First-principles data

According to HSE06 hybrid DFT, ordered Li2SiTe0.5Se2S0.5 [Cm] has a volume per atom of 23.4 Å3/atom.
At the HSE06+D3(BJ) level, a freestanding sheet of Pt3Se5Te [R3] (1-layer slab) shows a computed band gap of 1.74 eV.
According to HSE06 hybrid DFT, the (100) Cs2SnTe4Zn surface [I-42m] (13.5 Å thick) has a surface formation energy of 0.15 J m⁻².
At the HSE06 hybrid DFT level, AsCsF4 [C2] (remark: doubtful) shows a directionally averaged hole effective mass (harmonic mean) of 5.621 m_0.
According to HSE06+D3, a freestanding sheet of Se2Sn [R-3m] (2L) has an energy of cleavage of 0.21 J m⁻².
According to vdW-DF2, the (11-20) AgCu3Ti2 surface [P3m1] (8.1 Å thick) has a density of electronic states g(E) within roughly 0.2 eV on either side of the Fermi level of 0.884 states/eV per atom.
At the DFT (PBEsol) level, a neutral O vacancy in Hg2NiTeO6 [R-3] (40-atom cell, from the pure elements) (remark: not the ground state) shows an E_f of 1.87 eV.
At the HISS level, scheelite-type SrMoO4 [I41/a] shows a computed largest gap near EF of 6.253 eV and a computed gap between the highest occupied and lowest unoccupied levels of 6.253 eV.
At the DFT (PBEsol) level, Cl6HgInTl [P312] shows a static k value of 11.3.
According to r2SCAN meta-GGA, N4Nb2VZr [Pmm2] has a density of electronic states g(E) within roughly 0.4 eV on either side of the Fermi level of 0.391 states/eV per atom.
According to DFT (PBEsol), a thin (101)-oriented layer of La3N6Ti2 (around 8 Å in thickness, indices relative to the ordered structure's axes, outermost Ti exchanged for Cr) has an average distance from each atom to its closest neighbor of 2.043 Å, a separation of the outermost nuclei along the surface normal of 6.997 Å and a nearest-neighbour distance from a substitution site to the rest of the slab of 1.688 Å.
According to SevenNet-0 (machine-learned potential), Mo5Ta3 [I4/mmm] has a GH of 37.15 GPa, a VRH-averaged elastic modulus E of 105.7 GPa, a C11 of 279.3 GPa, a C12 of 204.4 GPa, a C13 of 195.4 GPa and a C33 of 282.6 GPa.
At the r2SCAN meta-GGA level, a neutral oxygen monovacancy (V_{O}) (site 2 of 4) in GeO4Zn2 [R-3] (42-atom supercell, elemental reference states) shows an E_f of 4.08 eV.
At the HISS level, a thin (0001)-oriented layer of TiZn3 (roughly 8 Å in thickness, outermost Zn sites occupied by Ag) shows a density of electronic states g(E) within roughly 0.2 eV on either side of the Fermi level of 0.534 states/eV per atom.
According to LAK, an aluminum-on-tin substitution (Al_{Sn}) in Pb3SnZr5 [P63/mcm] (substitution level 1/4) has a density of electronic states g(E) within roughly 0.4 eV on either side of the Fermi level of 0.562 states/eV per atom.
According to SevenNet-l3i5 (machine-learned potential), La4O4SSe3 [Cm] has a GH of 32.48 GPa, a VRH-averaged elastic modulus E of 85.41 GPa, a maximum phonon frequency at Γ (simulation cell) of 455.4 1/cm, an enthalpy of mixing ΔH_mix from the Cmce end members LaSO and LaSeO of 4.629 meV atom⁻¹, a polycrystalline Poisson's ratio ν (Hill average) of 0.315 and a polycrystalline longitudinal sound velocity of 4.497 km/s.
At the r2SCAN+rVV10 level, the (110) CuNi3 surface [P4/mmm] (3.5 Å thick) shows a surface formation energy of 2.63 J m⁻².
According to r2SCAN meta-GGA, Mo4Nb3W2 [P-3m1] has a computed band gap of 0.00 eV.
At the r2SCAN meta-GGA level, CuNiSn2 [Pmma] shows a density of electronic states g(E) within roughly 0.4 eV on either side of the Fermi level of 0.462 states/eV per atom.
At the DFT (PBEsol) level, a neutral silver monovacancy (V_{Ag}) (site 2 of 7) in Ag14AlMg [Amm2] (32-atom supercell, elemental reference states) shows an E_f of 0.98 eV.
According to r2SCAN+D4, a neutral cadmium monovacancy (V_{Cd}) (next to 2 Se and 2 Te) in ordered Cd0.5Zn0.5Se0.25Te0.75 [Pm] (32-atom supercell, elemental reference states) has an E_f of 3.04 eV.
According to DFT-LDA, a lead-on-gallium substitution (Pb_{Ga}) (6-fold site) in Ga3K [F222] (substitution level 1/18) (remark: doubtful: it includes the strain energy of another functional's geometry) has an energy of substitution of 0.89 eV.
At the BLYP level, a platinum-on-palladium substitution (Pt_{Pd}) (9-fold site) in Al6CaPd4 [P-6m2] (substitution level 1/12) shows a density of electronic states g(E) within roughly 0.4 eV on either side of the Fermi level of 0.350 states/eV per atom.
At the HSE06 hybrid DFT level, the (010) ordered In0.2Ga0.8P0.2As0.8 surface [Imm2] (8.1 Å thick) shows an ionization potential (IP) of 5.35 eV.
According to r2SCAN meta-GGA, Fe substituting for Os in GdOs2Si2 [I4/mmm] (1 in 10) has a density of electronic states g(E) within roughly 0.4 eV on either side of the Fermi level of 0.543 states/eV per atom, a spin polarization P close to the Fermi level of -16.03 %, a total spin magnetic moment of the cell of 37.2 Bohr magnetons and a largest local magnetic moment (spin contribution) of 6.818 Bohr magnetons.
According to HSE06 hybrid DFT, Zn substituting for Al in Pb2AlTaO6 [R-3] (1 in 4) has a computed largest gap near EF of 3.743 eV and a computed gap between the highest occupied and lowest unoccupied levels of 0.000 eV.
At the r2SCAN+D3(BJ) level, a freestanding sheet of H2O6P2Zr [P-3] (2L) (remark: doubtful) shows a conduction-band effective mass of 1.02 m_0.
According to r2SCAN meta-GGA, the (110) surface of Hf2Ti3CN4 [I4mm] (6.5 Å film) has an average distance from each atom to its closest neighbor of 2.103 Å, a slab thickness between the outermost nuclei of 4.584 Å and a shortest interatomic contact of 1.980 Å.
According to HSE06 hybrid DFT, a neutral indium antisite on the gallium site (In_{Ga}) (site 3 of 3) in Ga5InP6 [P-4m2] (24-atom supercell, elemental reference states) (remark: doubtful: it includes the strain energy of another functional's geometry) has an E_f of 0.55 eV.
At the OFR2 level, AlNb6Sn [Pm-3] shows an enthalpy of formation of -0.20 eV per atom.
At the PET-OMat-S (machine-learned potential) level, the (010) Se5Tl2 surface [C2/m] (12.3 Å thick) shows a surface formation energy of 0.08 J m⁻².
According to SG4, a gallium-on-indium substitution (Ga_{In}) in InPt7 [Fm-3m] (substitution level 1/8) has an energy of substitution of -0.39 eV.